Within ωB97X-D3(BJ), the vapor-phase conversion of RhH(CO)3 into RhH2(SiCl3)(CO)3 via SiHCl3 oxidative addition is found to have a Hirshfeld charge on the Rh in the product of 0.17 e.
Within r²SCAN, Sn on Ga's site with added H near the interface of amorphous HfO2 on amorphous InGaZnO4 (1.2 Å into the amorphous InGaZnO4 from interface 1) (remark: one site in one model; one charge is only metastable; the glass itself may hold the carrier; includes a wider rearrangement of the stack; the same calculation in HSE06 missed its lab check) is found to have a transition level above valence band of amorphous InGaZnO4 (+1/0) of 1.59 eV.
O interstitial close to the Si(110)/SiO2 interface (1.2 Å on the Si side of interface 2, coordinated by 2 Si at charge 0 and by 2 Si at charge -2) was studied in HSE (remark: one site in one model; one charge is only metastable; its rebonding leaves an atom further out short of a bond; this method missed its lab check), where its transition level above valence band of Si (0/-2) equals 2.43 eV, its transition level below conduction band of Si (0/-2) equals -1.31 eV, its transition level above valence band of amorphous SiO2 (0/-2) equals 6.03 eV and its transition level below conduction band of amorphous SiO2 (0/-2) equals 1.44 eV.
Within ωB97M-V/SMD//B3LYP-D4, the aqueous-phase reaction between HCl and Sn(OH)3(OSnF(OH)2) producing SnFCl(OH)2 and Sn(OH)4 (1 molar in pure water, molecules treated as undissociated, explicit solvent omitted) (remark: checked against only a few measurements) is found to have a Gibbs energy of reaction at 25 °C of -59.3 kJ/mol and an electronic energy of reaction of -48.1 kJ/mol.
Within r²SCAN+rVV10, the reaction La-O + H2 → La-H + H-O of one molecule with one La-O bond in LaAlO3 with an amorphous structure (representative La–O bond of 2.64 Å, attacked La 7-coordinated by O, leaving O bonded to 2 Al and 1 La at 92° and 113° to the bond, transition state) (remark: a learned potential made the glass; other bonds change too; the attacked bond doesn't fully break) is found to have an imaginary wavenumber with the rest of the glass held still of 162 cm-1, a distance from the attacked La to the leaving O of 2.96 Å, a distance from the attacked La to the molecule's attacking H of 2.36 Å, a distance from the molecule's attacking H to the transferred H of 2.18 Å and a distance from the leaving O to the transferred H of 0.98 Å.
Within optB86b-vdW on r²SCAN geometries, Pt dissolved in NTa (#189) (rich limits from the elemental reference phases or the onset of spontaneous vacancy formation, neglecting secondary compound phases) (remark: not checked against measurements; may not be converged with the cell's size; this route is in doubt) is found to have an equilibrium activation energy of diffusion as an interstitial, from its most stable site (Ta-rich) of 6.52 eV and an equilibrium activation energy of diffusion as an interstitial, from its most stable site (N-rich) of 9.20 eV.
Within B3LYP-D4/C-PCM, the second transition state in the aqueous cleavage of the Si-O bond of Si(OH)3-OB(OH)3⁻ (a cluster model of borosilicate glass) by H2F3⁻ (3 further explicit waters, etchant at 1 mol/L, associative path; at this point: H transfer) (remark: continuum solvation is poor at so high a charge) is found to have a Si-O distance (bond to the leaving group) of 1.781 Å and a magnitude of the imaginary frequency of 441 cm-1.
A neutral As atom on N's site in H-covered AlN(0001) surface (0.75 ML H (per top-layer atom), cell area 1.00 nm²) was studied in r²SCAN+rVV10 (remark: includes a rearrangement of the surface), where its change in the cell's outward dipole (with As in the second atomic layer, from the slab with As in the sixth atomic layer) equals 0.16 e Å and its change in the cell's outward dipole (with As in the fourth atomic layer, from the slab with As in the sixth atomic layer) equals -0.05 e Å.
An O atom (bonded to 2 In and 1 Zn; 3.97 Å from the defect) at interstitial H (charge +1; as a hydroxyl; nearest metals Ga at 2.4 Å, Zn at 2.4 Å, Ga at 2.9 Å, Zn at 3.0 Å and In at 3.3 Å) in amorphous In-Ga-Zn oxide (In:Ga:Zn = 2:1:2) was studied in r²SCAN (remark: such values missed their lab check; a learned potential made the glass), where its quadrupole coupling C_Q of ¹⁷O equals 5.15 MHz and its field-gradient asymmetry η equals 0.17.
SiH2I2 adsorbed on Si-terminated Mo3Si(110) precovered with 7.4 Br per nm² (supercell area of 1.35 nm²) was studied in optB88-vdW//rev-vdW-DF2 (remark: the same calculation in rev-vdW-DF2 missed its lab check on clean surfaces), where its adsorption energy (negative if bound) equals -0.54 eV.
gaseous SiCl2(OEt) (name: dichloro(ethoxo)silicon) was studied in G0W0@ωB97X-D3(BJ)//ωB97X-D3(BJ) (remark: not checked against measurements), where its binding energy of occupied level 7 (counted from the highest, with levels of like energy grouped) equals 12.9 eV, its binding energy of occupied level 8 (counted from the highest, with levels of like energy grouped) equals 13.3 eV, its binding energy of occupied level 9 (counted from the highest, with levels of like energy grouped) equals 13.8 eV, its binding energy of occupied level 10 (counted from the highest, with levels of like energy grouped) equals 14.1 eV, its binding energy of occupied level 11 (counted from the highest, with levels of like energy grouped) equals 14.3 eV and its binding energy of occupied level 12 (counted from the highest, with levels of like energy grouped) equals 14.4 eV.
GaSb (F-43m) with Se on 3.12% of the Sb sites (5.5×10²⁰ cm⁻³) (periodic array of neutral dopants, at the undoped r2SCAN+rVV10 lattice, no spin-orbit coupling) was studied in LAK on r²SCAN geometries (remark: the same calculation in HSE06 missed its lab check; the sampled k-points may miss some valleys), where its rise of the absorption edge (undoped host with as many electrons in jellium) equals 0.494 eV, its optical effective mass (undoped host with as many electrons in jellium) equals 0.178 m_e and its unscreened plasma energy (undoped host with as many electrons in jellium) equals 2.06 eV.
Ag substituting for Al at the Σ3 (111)[1-10] symmetric tilt grain boundary in CsCl-type NiAl (1.76 at/nm² of solute) was studied in RPBE (remark: not checked against measurements), where its segregation energy from the same sort of site in bulk NiAl (negative if bound) (most stable site) equals -0.35 eV.
One impact of a neutral 25 eV Ne atom on amorphous SiO2 slab bearing 1.4 free OH groups per square nanometer (incident along the normal, aimed at a point 0.1 Å from the highest Si atom, on a line that passes 1.28 Å from O at the top and 1.96 Å from H 0.1 Å above the top, slab at 0 K, depths below the host's highest atom, negative above it) was studied in r²SCAN molecular dynamics (remark: one trajectory, not a mean; a learned potential made the glass), where its depth of the projectile (at 0.8 fs) equals -2.52 Å, its depth of the projectile (at 5.1 fs) equals -1.87 Å, its depth of the projectile (at 9.3 fs) equals -1.23 Å, its depth of the projectile (at 14 fs) equals -0.59 Å, its depth of the projectile (at 18.7 fs) equals -0.16 Å and its depth of the projectile (at 21.2 fs) equals -0.08 Å.
Within r²SCAN, a Br_O center in monoclinic HfO2 (#14) (Wyckoff position 4e, coordinated by 3 Hf and 1 O at an average distance of 2.19 Å) is found to have a distance from the Br atom to its nearest neighbour, O (charge +3) of 2.04 Å and a displacement of the Br atom from the lattice site (charge +3) of 1.49 Å.
A Zn atom (bonded to 4 O; 3.93 Å from the defect) at an O vacancy (charge 0; the missing O was bonded to 2 In and 2 Zn; nearest metals Zn at 1.4 Å, In at 1.8 Å, Zn at 1.9 Å, In at 2.5 Å and In at 3.5 Å) in amorphous mixed oxide of indium, gallium and zinc in the atomic proportions 2:1:3 was studied in LAK on r²SCAN geometries (remark: such values missed their lab check; a learned potential made the glass), where its quadrupole coupling C_Q of ⁶⁷Zn equals -23.2 MHz.
V_W-H_i in 2H-S2W (2H polytype, at the measured lattice, charge -1, Cs symmetry, local vibrational mode: the 3rd highest of 3, a bend or wag of H across its bond to S) was studied in r²SCAN (remark: the ground state's spin is unsure), where its harmonic wavenumber equals 686 cm-1, its harmonic wavenumber (D in place of the defect's H) equals 500 cm-1 and its harmonic wavenumber (³⁴S in place of ³²S at an S 1.35 Å from the defect's H) equals 685 cm-1.
Within r²SCAN-D4/SMD//B3LYP-D4, the aqueous cleavage of the Ge-Ge bond of Ge(OGeH3)(GeH3)2-GeH3 (a cluster model of germanium under its native oxide) by F⁻ (direct mechanism with no adduct intermediate, 3 additional explicit waters, etchant concentration 1 mol/L) (remark: this method missed its lab check) is found to have a Gibbs energy of the reactant complex relative to the separated reactants (25 °C) of 26.9 kJ/mol, a Gibbs energy of the intermediate relative to the separated reactants (with the bond broken and a new group on the center, 25 °C) of 112.2 kJ/mol, a Gibbs energy of the second transition state relative to the separated reactants (Ge-O forms and H transfer, 25 °C) of 121.5 kJ/mol and a Gibbs energy of the product complex relative to the separated reactants (25 °C) of 50.0 kJ/mol.
Within r²SCAN+rVV10//rev-vdW-DF2, WCl6(ads) → WCl5(ads) + Cl(ads) on Si-terminated tetragonal WSi2(112), N(CH3)2-precovered at 3.2 nm⁻² (supercell area of 1.24 nm²) (remark: the same calculation in rev-vdW-DF2 missed its lab check on clean surfaces' barriers; any barrier to entering the layer is left out) is found to have an energy of the transition state relative to the gas-phase reactant of -2.60 eV.
Within r²SCAN, an O vacancy holding one H in amorphous In-Sn-Zn oxide (In:Sn:Zn = 4:1:1) (mean over sites) (remark: a learned potential made the glass; not checked against measurements) is found to have a reaction energy per H of filling the vacancy from H2 gas (negative if favourable) (charge 0 when empty and +1 when filled, Fermi level at the conduction band minimum) of -0.72 eV and a reaction energy per H of filling the vacancy from H2 gas (negative if favourable) (charge +2 when empty and +1 when filled, Fermi level at the conduction band minimum) of 0.28 eV.
Within HSE, an As_Ge center in rutile GeO2 (#136) (charge 0, spin 1/2, about D2h symmetry, nucleus: O with 3 Ge at 1.88 to 1.89 Å, 4.35 Å from the atom with the most spin, mean of 2 alike) (remark: this charge is never the stable one) is found to have a net p spin on the atom (in its PAW sphere) of 0.008 electrons.
Within HSE, V_O-V_O in theta-Al2O3 (charge -1, spin 1/2, on the O site with 3 Al at a mean 1.83 Å and the O site with 3 Al at a mean 1.79 Å, about C1 symmetry, nucleus: Al with 6 O at 1.84 to 2.04 Å, 5.28 Å from the atom with the most spin) (remark: the isotropic part lacks core polarization) is found to have a principal ²⁷Al hyperfine value (smallest in size) of 42.4 MHz, a principal ²⁷Al hyperfine value (middle in size) of 43.1 MHz and a principal ²⁷Al hyperfine value (largest in size) of 44.4 MHz.
Within PBEsol on HSE06 geometries, As on Ga's site next to Sn on Ga's site in zinc-blende GaAs (F-43m) (charge 0, spin 1/2, about Cs symmetry, nucleus: Sn with 4 As at 2.57 to 2.61 Å, part of the defect, 4.87 Å from the atom with the most spin) (remark: rough, as it's sensitive to the k-mesh; the isotropic part lacks core polarization) is found to have an isotropic ¹¹⁹Sn hyperfine coupling a of 7.56 MHz and an axial ¹¹⁹Sn hyperfine coupling b (A∥ = a + 2b) of -3.27 MHz.
the SiCl3-elimination step cyclo[CH(SiCl3)CHCHCHCH]* → (Cp)* + SiCl3* on a Sc/Si-terminated ScSi(010) slab (cell axes ordered c < a < b) was studied in harmonic transition-state theory on r²SCAN+rVV10//rev-vdW-DF2 (remark: the same calculation in rev-vdW-DF2 missed its lab check on barriers; no saddle was found on the path), where its log10 of the forward rate constant in s⁻¹ (200 °C) equals 13.0, its log10 of the forward rate constant in s⁻¹ (300 °C) equals 13.1, its log10 of the forward rate constant in s⁻¹ (400 °C) equals 13.1, its log10 of the backward rate constant in s⁻¹ (300 °C, per site at unit coverages) equals -7.6 and its log10 of the reaction probability per collision from the gas (300 °C) equals 0.0.